A Mg_Ga-B_Ga pair in wurtzite GaN (most stable geometry for each charge state) was studied in HSE06 hybrid DFT (remark: not checked against measurements), where its transition level above the valence band top at a hydrostatic volume change of -1.5% (0/-1) equals 0.513 eV, its transition level above the valence band top at a hydrostatic volume change of +1.5% (0/-1) equals 0.766 eV, its transition level above the valence band top at -2% biaxial strain in the (001) plane (0/-1) equals 0.237 eV, its transition level above the valence band top at +2% biaxial strain in the (001) plane (0/-1) equals 0.935 eV, its transition level above the valence band top at -1% strain under uniaxial stress along [100] in the most favourable orientation (0/-1) equals 0.559 eV and its transition level above the valence band top at +1% strain under uniaxial stress along [100] in the most favourable orientation (0/-1) equals 0.689 eV.
Within r2SCAN ΔSCF, a Zn atom (with a share of the trapped electrons; neighbours O at 1.94 and 2.06 Å; nearest metal Zn at 2.50 Å; 1.07 Å from the defect) at an O vacancy with one H 2.9 Å away (charge -1; as H on metal; the missing O was bonded to 4 Zn; the metals nearest to the vacant site are Zn at 1.1 Å, Zn at 1.6 Å, Zn at 2.2 Å, Zn at 3.2 Å and Zn at 3.3 Å) in amorphous oxide with a metal composition of In:Ga:Zn = 1:1:4 (remark: not checked against measurements; a learned potential made the glass; metals trap two of the electrons, and in HSE06 such forms are almost never as stable as charge +1; includes a lasting rearrangement of the glass; without the cell's charged background, about 0.2 eV higher per unit of positive charge) is found to have a core-level Zn 2p binding-energy shift (relative to its element's mean in the defect-free film) of 0.37 eV.
Within r2SCAN meta-GGA, a Ga atom (bonded to 4 O; 3.30 Å from the defect) at interstitial H (charge -1; as a hydroxyl; nearest metals Zn at 2.3 Å, Ga at 2.3 Å, Ga at 2.4 Å, Ga at 2.7 Å and Ga at 3.0 Å) in amorphous Ga-Zn oxide (Ga:Zn = 5:1) (remark: such values missed their lab check; a learned potential made the glass; metals trap two of the electrons; includes a lasting rearrangement of the glass; the sign means little, as η is near 1) is found to have a quadrupole coupling C_Q of ⁷¹Ga of -19.7 MHz and a field-gradient asymmetry η of 0.91.
Within r2SCAN+rVV10, the band of the Si-O stretch of O bonded to Al and Si (mixed with the Al-O stretch of O bonded to Al and Si; one mode per cell) at the reacting site after the step O-SiMe3* + AlCl3 → O-AlCl2* + SiMe3Cl (earlier: SiMe3(NMe2) binds at O-H and loses NMe2 as HNMe2) on (101) surface of α-cristobalite SiO₂ with 4.9 Q³ silanols/nm² (computational cell 1.6 nm² in area) (remark: such values missed their lab check in r2SCAN+rVV10; the product may have lower forms) is found to have a harmonic wavenumber of 1127 cm-1 and a harmonic wavenumber with D in place of H of 1128 cm-1.
Within r2SCAN meta-GGA, Pd₂Si (P6̄2m) (Fe₂P-type, uniaxial tension along [0001], other stress components relaxed) is found to have a volume change (at 1% tensile strain) of 0.2 %, a volume change (at 2.5% tensile strain) of 0.6 %, a volume change (at 5% tensile strain) of 1.2 %, a volume change (at 7.5% tensile strain) of 1.9 % and a volume change (at 10% tensile strain) of 2.8 %.
Taᵢ in diamond cubic Si (Fd3̄m) (q = +2, S = 3/2, without phonon–carrier scattering, n_def = 1×10²⁰ cm⁻³) was studied in r2SCAN + T-matrix and Boltzmann transport (remark: this method missed its lab check on dopants that give free carriers; leaves out scattering by the defect's spin or reorientation), where its lattice thermal conductivity at 200 K equals 63.0 W/(m K), its lattice thermal conductivity at 400 K equals 40.0 W/(m K) and its lattice thermal conductivity at 600 K equals 30.6 W/(m K).
the reaction Ta((CH3)3CN)(N(CH3)2)N* → Ta((CH3)3CN)N* + N(CH3)2* on N-terminated ε-TaN(10-11) was studied in harmonic transition-state theory on optB88-vdW//rev-vdW-DF2 (remark: the same calculation in rev-vdW-DF2 missed its lab check on barriers), where its log10 of the forward rate constant in s⁻¹ (200 °C) equals 2.9, its log10 of the forward rate constant in s⁻¹ (300 °C) equals 4.6, its log10 of the forward rate constant in s⁻¹ (400 °C) equals 5.8 and its log10 of the backward rate constant in s⁻¹ (300 °C, per site at unit coverages) equals 5.4.
Migration of the Nb interstitial in TiSi₂ (Fddd) (a is the shortest and c the longest lattice vector) was studied in r2SCAN meta-GGA, where its Bader charge of Nb (in the lowest state) equals 0.87 e and its shortest Nb-Ti distance (in the lowest state) equals 3.19 Å.
Within HISS, oxygen-vacancy–sulfur complex near the interface of an amorphous La₂O₃ film on amorphous SiO₂ (at a depth of 1.8 Å in amorphous La₂O₃ from interface 1) (remark: one site in one model; the defect moves or rebonds away from this site; a lower structure may be missing; the passivant doesn't stay bonded at the defect; includes a wider rearrangement of the stack; an unsure charge correction; its depth differs with its charge; not checked against measurements) is found to have a passivation reaction energy (negative if exothermic) exchanging atoms with orthorhombic S8 (Fermi level at mid-gap of amorphous La2O3) of -1.91 eV and a passivation reaction energy (negative if exothermic) from H2S, releasing H2 (Fermi level at mid-gap of amorphous La2O3) of -1.42 eV.
Pb_Zn in zincite (ZnO) (total magnetic moment 0 μB for q = +2 and 1 μB for q = +1) was studied in HISS + one-dimensional multiphonon theory with HSE06 coupling (remark: from an extrapolated curve; such values missed their lab check badly, and real capture can be far faster), where its direct multiphonon capture cross-section at 300 K (electron capture at charge +2) equals 4.6e-14 cm².
Within LAK on r2SCAN geometries, cubic In₂O₃ (space group Ia-3) in which Lu replaces 1.56% of the In atoms (4.8×10²⁰ cm⁻³) (periodic neutral impurity centers of point group 2, first coordination shell of 6 O, pristine r2SCAN lattice vectors, non-SOC calculation) (remark: the same calculation in HSE06 missed its lab check; another form is close in energy, and other methods may prefer it) is found to have a calculated change in the band gap on doping (between the host-like band edges) of 0.045 eV.
Within r2SCAN with a full core hole, an O atom (of a hydroxyl; neighbours Zn at 2.00 Å (which has 4 O), In at 2.18 Å (6 O), In at 2.26 Å (6 O); H at 1.011 Å; 1.01 Å from the defect) at interstitial H (charge +1; as a hydroxyl; nearest metals Zn at 2.3 Å, In at 2.6 Å, In at 2.7 Å, In at 2.8 Å and In at 2.8 Å) in amorphous In-Zn-O with In:Zn = 2:1 (remark: such values missed their lab check; a learned potential made the glass) is found to have a shift of the onset of the O K-edge absorption (relative to the same atom without the defect) of 1.82 eV and a shift of the centroid of the O K-edge absorption (relative to the same atom without the defect) of 1.60 eV.
a short-circuited Ir(111)/Hf₀.₅Zr₀.₅O₂(111)/Ir(111) capacitor with the film in the ferroelectric Pca2_1 phase (6 cation planes thick, ordered alloy, fcc Ir strained to fit the film, abrupt single-domain model, polarization counted from cubic fluorite, with 1/2 N added for each outermost cation at its top interface, polarized away from the top interface, at the interface that the polarization points away from) was studied in r2SCAN+rVV10 (remark: not checked against measurements), where its areal density of contacts from the film's Hf to the electrode's Ir equals 8.8 per nm², its shortest length of contacts from the film's Hf to the electrode's Ir equals 3.34 Å, its mean length of contacts from the film's Hf to the electrode's Ir equals 3.54 Å, its areal density of contacts from the film's Zr to the electrode's Ir equals 6.6 per nm², its shortest length of contacts from the film's Zr to the electrode's Ir equals 3.52 Å and its mean length of contacts from the film's Zr to the electrode's Ir equals 3.65 Å.
polar orthorhombic HfO₂ (space group 29) with cation-site Sc at 6.25% and compensating O vacancies on 1.56% of the O sublattice (-1% biaxially strained (111) film, disorder represented by a single Hf₃₀Sc₂O₆₃ SQS, concerted polarization flip, polar and spacer layers exchanging roles) was studied in DFT-LDA (remark: not checked against measurements), where its switching barrier equals 65.7 meV per formula unit, its energy of the reversed state relative to the start, with the dopants left in place equals 16.3 meV per formula unit and its spontaneous polarization (half the charge switched along c) equals 55.6 μC/cm².
Within r2SCAN with half a core hole, an O atom (neighbours Ga at 1.81 Å (which has 4 O), Zn at 1.93 Å (4 O), Ga at 1.93 Å (5 O); 3.43 Å from the defect) at an O vacancy (charge +2; the missing O was bonded to 2 Ga and 1 Zn; nearest metals Ga at 1.9 Å, Ga at 2.0 Å, Zn at 2.0 Å, Zn at 3.2 Å and Ga at 3.3 Å) in amorphous Ga-Zn oxide (Ga:Zn = 2:1) (1 eV broadening, energy scale calibrated to ZnO's measured peak) (remark: such values missed their lab check; a learned potential made the glass; includes a lasting rearrangement of the glass) is found to have an onset of the O K-edge absorption (where the cross-section reaches 0.25 Mb) of 532.38 eV, a centroid of the O K-edge absorption (over 528 to 548 eV) of 539.27 eV, a peak energy of the O K-edge absorption (1st of 3 peaks) of 534.4 eV, a peak energy of the O K-edge absorption (2nd of 3 peaks) of 538.0 eV and a peak energy of the O K-edge absorption (3rd of 3 peaks) of 541.6 eV.
Within HSE06 on r2SCAN+rVV10 geometries, polar orthorhombic ZrO₂ (space group 29) with cation-site Ga at 6.25% and compensating O vacancies on 1.56% of the O sublattice (0% biaxially strained (001) film, disorder represented by a single Zr₃₀Ga₂O₆₃ SQS, concerted polarization flip via Pbcm as the oxygens pass between cations from one side of their plane to the other) is found to have a calculated band gap (at the transition state) of 4.90 eV.
a freestanding (011)-oriented monoclinic Hf₀.₅Zr₀.₅O₂ (P21/c) thin film with a thickness of 8 cation layers (Hf/Zr in alternate layers, double-sided adsorption, 1 NH₃ per side, cell area 38 Å²) was studied in r2SCAN+rVV10 (remark: not checked against measurements; sensitive to the arrangement of H), where its spacing between cation layers 7 and 8 (counted from the face with the higher vacuum level) equals 1.412 Å.
interstitial O near the Si(001)/HfO₂ interface (0.5 Å into the amorphous HfO2 from interface 1, the upper (001) face of Si against HfO2, bonded to 1 Hf + 2 Si at charge 0, bonded to 1 Hf + 1 Si at charge -2) was studied in HISS (remark: one site in one model; includes a wider rearrangement of the stack; its rebonding leaves an atom further out short of a bond; the defect moves or rebonds away from this site; not converged with the cell's size; the same calculation in HSE06 missed its lab check), where its effective correlation energy U (charge -1) equals -4.87 eV.
Within r2SCAN+rVV10, Ru_Zn in MgZnSe₂ (P4̄m2) (chemically ordered alloy) (remark: the spin is unsure) is found to have a unpaired electrons (charge +2) of 0.0, a unpaired electrons (charge +1) of 1, a unpaired electrons (charge 0) of 4, a unpaired electrons (charge -1) of 3, a local moment on the Ru atom (charge +1, in its PAW sphere) of 0.70 μB and a local moment on the Ru atom (charge 0, in its PAW sphere) of 2.94 μB.
Within GGA-PBEsol, an SnS-type monolayer of SnS (at +4% biaxial strain, in a form that is relaxed from a start with the two planes slid opposite ways, and the metals close together between the chalcogens, on the polar form's lattice) (remark: not checked against measurements) is found to have an energy relative to the polar form of 343.78 meV per 4-atom cell.
A Cl atom (bonded to Ta; Cl-Ta 2.32 Å) of intact adsorbed TaCl5 on pristine monoclinic ZrO₂(1̄11) (adsorbate coverage of 0.75 per nm²) was studied in r2SCAN ΔSCF on r2SCAN+rVV10 geometries (remark: not checked against measurements), where its core-level Cl 2p3/2 binding-energy shift (relative to Cl bonded to Ta in gaseous TaCl5, a mean over 5 such atoms) equals -2.35 eV, its initial-state part of the Cl 2p3/2 shift (relative to Cl bonded to Ta in gaseous TaCl5, a mean over 5 such atoms) equals -1.27 eV and its final-state (screening) part of the Cl 2p3/2 shift (relative to Cl bonded to Ta in gaseous TaCl5, a mean over 5 such atoms) equals -1.08 eV.
A Zn atom (bonded to 5 O; 2.73 Å from the defect) at an O vacancy with one H 2.2 Å away (charge -1; as H on metal; the missing O was bonded to 1 In and 3 Zn; the metals nearest to the vacant site are Zn at 1.6 Å, In at 1.9 Å, Zn at 2.1 Å, Zn at 2.2 Å and Zn at 3.2 Å) in amorphous In-Zn-O with In:Zn = 1:3 was studied in HSE06 on r2SCAN geometries (remark: such values missed their lab check; a learned potential made the glass; the structure isn't a minimum in HSE06; it may ionize in a larger cell; metals trap two of the electrons, and in HSE06 such forms are almost never as stable as charge +1), where its quadrupole coupling C_Q of ⁶⁷Zn equals 12.2 MHz.
Bi_Pb in B1 PbS was studied in HSE06 + a hydrogenic model with r2SCAN's band mass (remark: spin-orbit coupling matters here, and is left out; this method missed its lab check), where its transition level above valence band (+1/0) equals 0.80 eV and its transition level below conduction band (+1/0) equals 0.00 eV.
Beᵢ in rutile SnO₂ (lowest-energy structure on the migration pathway) was studied in r2SCAN meta-GGA (remark: not checked against measurements), where its relaxation volume (charge +2, Fermi level at the valence band top) equals 3.4 Å³ and its relaxation volume (charge +2, Fermi level at the conduction band bottom) equals 20.5 Å³.
Within TASK on r2SCAN geometries, AlSb:Se (F-43m, [Se] = 1.1×10²¹ cm⁻³, 6.25% of the Sb sublattice) (without spin-orbit coupling, r2SCAN+rVV10 cell size and shape kept as before doping, periodically spaced neutral dopants) (remark: the same calculation in HSE06 missed its lab check; the sampled k-points may miss some valleys) is found to have a Fermi level above the valence band edge of 2.261 eV.
an N vacancy with added 2 H near the interface of Si3N4 on Si(001) (2.1 Å into the amorphous Si3N4 from interface 1) was studied in HISS (remark: one site in one model; one charge is only metastable; includes a wider rearrangement of the stack; the defect moves or rebonds away from this site; the same calculation in HSE06 missed its lab check), where its transition level above valence band of Si (0/-1) equals -0.46 eV.
Within HSE06 hybrid DFT, a V_O-Zr_Hf pair in monoclinic HfO₂ (charge -1, spin 1/2, on the O site with 4 Hf at a mean 2.20 Å, about C1 symmetry, nucleus: Hf with 6 O at 2.08 to 2.21 Å, 3.27 Å from the atom with the most spin) (remark: hardly checked against measurements for such a metal; the orbital term is left out, and may be large; the isotropic part lacks core polarization) is found to have an isotropic ¹⁷⁷Hf hyperfine coupling a of -19.0 MHz and an axial ¹⁷⁷Hf hyperfine coupling b (A∥ = a + 2b) of 5.45 MHz.
Within HSE06 hybrid DFT, Asᵢ in 4H-SiC (4H host, defect charge +5) (remark: from a small supercell, whose images affect the defect strongly) is found to have a distance from As to C (the nearest C) of 1.90 Å, a stretching force constant between As and C (the nearest C) of 14.1 eV/Å², a distance from As to C (the 2nd to 4th nearest C) of 1.91 Å and a stretching force constant between As and C (the 2nd to 4th nearest C) of 12.4 eV/Å².
amorphous Ta₇₅Si₂₅ with one Ta atom replaced by Nb (mean of the per-site values) was studied in PBEsol on r2SCAN geometries (remark: not checked against measurements; a learned potential made the glass), where its substitution energy (against bulk Nb and bulk Ta) equals -0.02 eV.
A Cl atom (in Cl3Zr; bonded to Zr; one of 2 alike) of the adsorbed product of the step O-H* + ZrCl4 → O-ZrCl3* + HCl on hydroxylated β-Ga₂O₃(010) surface with 5.8 terminal and 5.8 bridging OH groups per nm² (adsorbate coverage of 0.73 per nm²) was studied in r2SCAN on r2SCAN+rVV10 geometries (remark: the product may have lower forms), where its Bader charge of Cl (ground state) equals -0.66 e, its Bader charge of Cl (with the core hole, counting its charge) equals 0.06 e, its adsorbate's gain of Bader electrons with the core hole (which overstates the charge transfer) equals 0.20 and its range of the initial-state Cl 2p3/2 shifts over the like atoms (highest less lowest) equals 0.13 eV.
gaseous InHMeCl (name: chlorohydrido(methyl)indium) was studied in binary-encounter-Bethe (BEB) theory on G0W0 levels//ωB97X-D3(BJ) (remark: this method missed its lab check), where its peak total electron-impact ionization cross section equals 11.5 Å².
a single W adatom on N-covered Rh(111) (θ_N = 0.25 ML) was studied in transition-state theory on PBEsol (remark: not checked against measurements; the search for paths was incomplete; a lower route may have been missed; the added element's arrangement is assumed; the prefactor is assumed, and may be tenfold off), where its rate per path of hopping in the easiest direction (25 °C) equals 1.2e-09 s⁻¹, its rate per path of hopping in the easiest direction (100 °C) equals 3.4e-05 s⁻¹, its rate per path of hopping in the easiest direction (250 °C) equals 4.6 s⁻¹ and its rate per path of hopping in the easiest direction (400 °C) equals 3400 s⁻¹.